* surface-fluorinated monoclinic HfO2(001) bearing 7.6 bridging fluorine atoms per square nanometer, surface O atom (bonded to 2 Hf, and to Ti of the adsorbate; 0.2 Å below the adsorbate-free surface's top heavy atom) beside intact adsorbed TiCl4, coverage 0.95 × 10¹⁴ cm⁻²: PBEsol ΔSCF on r2SCAN+rVV10 geometries (remark: its lab check passed, but had no case like this; one of several forms of this termination; the surface is metastable, as it has a lower form) O 1s BE (vs. E_vac of the adsorbate-free surface, one-point calibration to experiment) 536.68 eV, O 1s binding energy shift relative to the substrate peak 0.17 eV
* α-cristobalite SiO2(101) slab with single (Q3) silanols at a coverage of 4.9 nm⁻², O atom (in C7H9MgO3; bonded to C and O; one of 2 alike) of the adsorbed product of the step O-Mg(EtCp)* + O3 → O-Mg(EtCpO3)* (earlier: Mg(EtCp)2 binds at O-H and loses EtCp as EtCpH), coverage 0.61 × 10¹⁴ cm⁻²: r2SCAN ΔSCF on r2SCAN+rVV10 geometries (remark: its lab check passed, but had no case like this; the product may have lower forms; less sure, as electrons probably drifted into a level that the hole pulls down) O 1s BE (vs. E_vac of the adsorbate-free surface, one-point calibration to experiment) 538.02 eV, O 1s binding energy shift relative to the substrate peak 0.04 eV, O 1s final-state shift vs. the substrate line -0.48 eV
* hydroxylated α-Al2O3(0001) surface with 15.3 bridging OH groups per nm², surface O atom (bonded to 2 Al, and to Zr of the adsorbate; 0.1 Å above the adsorbate-free surface's top heavy atom; one of 2 alike) beside the adsorbed product of the step O-H* + O-Zr(C5H5)(NMe2)2* → (O)2Zr(C5H5)(NMe2)* + HNMe2 (earlier: ZrCp(NMe2)3 binds at O-H and loses NMe2 as HNMe2), coverage 0.73 × 10¹⁴ cm⁻²: PBEsol ΔSCF on r2SCAN+rVV10 geometries (remark: its lab check passed, but had no case like this; the product may have lower forms) O 1s BE (vs. E_vac of the adsorbate-free surface, one-point calibration to experiment) 534.08 eV, O 1s binding energy shift relative to the substrate peak -0.26 eV